First-principles data

Task: estimate the r2SCAN+rVV10 and r2SCAN result for BaHgSe2 in No. 26.
Answer: maximum e_33 over all directions 0.42 C/m2, maximum longitudinal piezoelectric strain constant 11.9 pC/N, maximum shear piezoelectric coefficient d 23.6 pC/N, absolute value of the hydrostatic piezoelectric charge coefficient 4.4 pC/N, maximum g_33 over all directions 84.7 mV m/N and maximum k_t² 2.3 %

Q: What does DFT-r2SCAN give for LaBiO2S in No. 156?
A: The maximum e_33 over all directions is 1.73 C/m2, the maximum longitudinal piezoelectric strain constant is 18.5 pC/N, the maximum shear piezoelectric coefficient d is 36.7 pC/N, the absolute value of the hydrostatic piezoelectric charge coefficient is 4.1 pC/N, the maximum g_33 over all directions is 51.0 mV m/N and the maximum k_t² is 5.7 %.

Task: estimate the DFT-r2SCAN result for NaCaAlF6 in No. 150.
Answer: maximum e_33 over all directions 0.02 C/m2, maximum longitudinal piezoelectric strain constant 0.5 pC/N, maximum shear piezoelectric coefficient d 1.1 pC/N, absolute value of the hydrostatic piezoelectric charge coefficient 0.0 pC/N, maximum g_33 over all directions 10.1 mV m/N and maximum k_t² 0.0 %

Q: What does r2SCAN+rVV10 and PBEsol+U give for Mg5MnSb4 in No. 156?
A: The maximum e_33 over all directions is 0.15 C/m2, the maximum longitudinal piezoelectric strain constant is 4.1 pC/N, the maximum shear piezoelectric coefficient d is 7.4 pC/N, the absolute value of the hydrostatic piezoelectric charge coefficient is 0.5 pC/N, the maximum g_33 over all directions is 17.6 mV m/N and the maximum k_t² is 0.1 %.

Q: What does r2SCAN+rVV10 and r2SCAN give for Zn5Te4S in No. 44?
A: The maximum e_33 over all directions is 0.08 C/m2, the maximum longitudinal piezoelectric strain constant is 0.9 pC/N, the maximum shear piezoelectric coefficient d is 1.4 pC/N, the absolute value of the hydrostatic piezoelectric charge coefficient is 0.5 pC/N, the maximum g_33 over all directions is 10.3 mV m/N and the maximum k_t² is 0.1 %.

Q: What does DFT-r2SCAN give for Ta2O5 in No. 8?
A: The maximum e_33 over all directions is 1.56 C/m2, the maximum longitudinal piezoelectric strain constant is 5.7 pC/N, the maximum shear piezoelectric coefficient d is 10.4 pC/N, the absolute value of the hydrostatic piezoelectric charge coefficient is 2.2 pC/N, the maximum g_33 over all directions is 19.9 mV m/N and the maximum k_t² is 2.5 %.

Task: estimate the DFT-r2SCAN result for Sr2ScAlS5 in No. 36.
Answer: maximum e_33 over all directions 0.16 C/m2, maximum longitudinal piezoelectric strain constant 1.3 pC/N, maximum shear piezoelectric coefficient d 4.6 pC/N, absolute value of the hydrostatic piezoelectric charge coefficient 2.9 pC/N, maximum g_33 over all directions 11.4 mV m/N and maximum k_t² 0.2 %

Q: What does r2SCAN+rVV10 and HSE06 give for NbSeI in No. 160?
A: The maximum e_33 over all directions is 0.09 C/m2, the maximum longitudinal piezoelectric strain constant is 1.1 pC/N, the maximum shear piezoelectric coefficient d is 1.8 pC/N, the absolute value of the hydrostatic piezoelectric charge coefficient is 0.6 pC/N, the maximum g_33 over all directions is 15.3 mV m/N and the maximum k_t² is 0.1 %.

Q: What does r2SCAN+rVV10 and r2SCAN give for Ba4OCl6 in No. 186?
A: The maximum e_33 over all directions is 0.33 C/m2, the maximum longitudinal piezoelectric strain constant is 14.3 pC/N, the maximum shear piezoelectric coefficient d is 15.4 pC/N, the absolute value of the hydrostatic piezoelectric charge coefficient is 4.7 pC/N, the maximum g_33 over all directions is 184 mV m/N and the maximum k_t² is 3.6 %.

Q: What does DFT-r2SCAN give for Y3AlO6 in No. 36?
A: The maximum e_33 over all directions is 0.27 C/m2, the maximum longitudinal piezoelectric strain constant is 2.4 pC/N, the maximum shear piezoelectric coefficient d is 5.6 pC/N, the absolute value of the hydrostatic piezoelectric charge coefficient is 0.9 pC/N, the maximum g_33 over all directions is 19.5 mV m/N and the maximum k_t² is 0.2 %.

Task: estimate the r2SCAN+rVV10 and r2SCAN result for Sr2GeS4 in Ama2.
Answer: maximum e_33 over all directions 0.55 C/m2, maximum longitudinal piezoelectric strain constant 14.8 pC/N, maximum shear piezoelectric coefficient d 30.6 pC/N, absolute value of the hydrostatic piezoelectric charge coefficient 1.1 pC/N, maximum g_33 over all directions 139 mV m/N and maximum k_t² 4.7 %

Q: What does r2SCAN and HSE06 give for BaPtIrO6 in No. 149?
A: The maximum e_33 over all directions is 0.17 C/m2, the maximum longitudinal piezoelectric strain constant is 3.1 pC/N, the maximum shear piezoelectric coefficient d is 7.1 pC/N, the absolute value of the hydrostatic piezoelectric charge coefficient is 0.0 pC/N, the maximum g_33 over all directions is 23.5 mV m/N and the maximum k_t² is 0.1 %.